Computed values

r²SCAN+U run on UCsI₆ in No. 148 finished: magnetic moment = 0.0 μB/atom
r²SCAN shifted to the HSE06 gap run on Sr₃BCNCl₂ in No. 62 finished: refractive index at 589 nm (along a) = 2.01, refractive index at 589 nm (along b) = 2.01, refractive index at 589 nm (along c) = 2.29
DFT-r2SCAN run on AlAu₄La in No. 65 finished: plasma frequency = 5.45 eV, rms Fermi velocity = 7.48 ×10⁵ m/s, resistivity times mean free path = 13.0 ×10⁻¹⁶ Ω m², lowest plasma frequency = 4.68 eV, highest plasma frequency = 6.12 eV, resistivity times mean free path along best axis = 10.9 ×10⁻¹⁶ Ω m²
DFT-r2SCAN run on RuFe₂Cr in No. 123 finished: colour CIELAB (L*) = 83, colour CIELAB (a*) = 2, colour CIELAB (b*) = -2, colour CIELAB (C*) = 2
r²SCAN+U run on WNb₂NaO₈ in No. 2 finished: hole mass (at 7° from [11−1]) = 1.0 m_e, hole mass (at 21° from [1−11]) = 6.9 m_e, hole mass (at 19° from [011]) = 12 m_e
r²SCAN+rVV10 run on C₂₆H₁₀F₂N₄Se₂ in No. 2 finished: elastic constant (C24) = 0.1 GPa, elastic constant (C25) = -1.7 GPa, elastic constant (C26) = 4.8 GPa, elastic constant (C34) = -0.9 GPa, elastic constant (C35) = -5.7 GPa, elastic constant (C36) = 5.0 GPa
DFT-r2SCAN run on 6H-TcBaO₃ finished: volume = 14 Å³/atom
r²SCAN+rVV10 run on C24H14N2 in P21 finished: electron effective mass = 8.20 m_e
r²SCAN+rVV10 run on IrLa₆Te₂ in No. 189 finished: shear modulus = 29.3 GPa, Young's modulus = 74.1 GPa, Poisson ratio = 0.26, density = 7.77 g/cm³, hydrostatic bulk modulus = 52.5 GPa, universal anisotropy index = 0.17
DFT-r2SCAN run on AlBiAsO₆ in No. 163 finished: field gradient Vzz (O) = -11.1 ×10²¹ V/m², field gradient's asymmetry (O) = 0.99, quadrupole coupling size (O) = 6.86 MHz, highest NQR line (O) = 1.82 MHz
DFT-r2SCAN run on Zr4NbNi4P4 in I4/m finished: states at the Fermi level per eV per atom of its element (Zr 4d) = 0.81, states at the Fermi level per eV per atom of its element (Nb 4d) = 0.62, states at the Fermi level per eV per atom of its element (Ni 3d) = 0.83, states at the Fermi level per eV per atom of its element (P 3p) = 0.20
DFT-r2SCAN run on PuGeON in No. 59 finished: magnetic moment = 1.2 μB/atom
DFT-r2SCAN run on IrMn₅ in No. 65 finished: magnetic moment = 0.5 μB/atom
r²SCAN+rVV10 run on MgK₃Rb₃Cl₈ in No. 166 finished: nearest neighbours (Mg–Cl) = 2.56 Å, nearest neighbours (K–Cl) = 3.08 Å, nearest neighbours (Rb–Cl) = 3.21 Å
r²SCAN+rVV10 run on GaLa₃Br₃ in No. 221 finished: shear modulus = 26.4 GPa, Young's modulus = 67.0 GPa, Poisson ratio = 0.27, density = 5.29 g/cm³, hydrostatic bulk modulus = 48.6 GPa, universal anisotropy index = 2.6
DFT-r2SCAN run on SnAlAu₂La in No. 129 finished: reflectance (450 nm) = 49 %, reflectance (550 nm) = 51 %, reflectance (633 nm) = 48 %, reflectance (650 nm) = 48 %
DFT-r2SCAN run on Ir₂Ca₂Ge in No. 15 finished: interband ε2 (3 eV) = 12, interband ε2 (5 eV) = 6.6
DFT-r2SCAN run on DyTb₂K₃O₆ in No. 12 finished: volume = 16 Å³/atom
DFT-HSE06 run on Cu₂Na₂Si₄O₁₁ in No. 2 finished: calculated least direct gap = 4.65 eV
DFT-r2SCAN run on Hf3Cu6Ga5 in Immm finished: resistivity times mean free path along worst axis = 22.4 ×10⁻¹⁶ Ω m²
DFT-r2SCAN run on phi-Al₁₀Mn₃ finished: volume = 15 Å³/atom
DFT-r2SCAN run on In₃Zn₃Sc₂ in No. 6 finished: unscreened plasma energy of free electrons = 4.54 eV, least unscreened plasma energy over polarisations = 4.27 eV, lowest plasmon = 12.72 eV, plasmonic quality −ε1/ε2 at 633 nm = 0.11, sunlight absorbed by an opaque piece = 38 %, daylight through a 10 nm film = 20 %
DFT-r2SCAN run on Ca3AuGa2 in Cmmm (remark: elastically unstable) finished: elastic constant (C44) = 35.4 GPa, elastic constant (C55) = 40.7 GPa, elastic constant (C66) = -6.1 GPa
r²SCAN+U run on MnCdAgCl₆ in No. 163 finished: field gradient Vzz (Ag) = -1.39 ×10²¹ V/m², field gradient's asymmetry (Ag) = 0.00, field gradient Vzz (Cd) = 1.81 ×10²¹ V/m², field gradient's asymmetry (Cd) = 0.00, field gradient Vzz (Mn) = -0.14 ×10²¹ V/m², field gradient's asymmetry (Mn) = 0.00